## NbTaMo2 [Cmmm]
PBE results
average volume per atom: 16.9 A^3/atom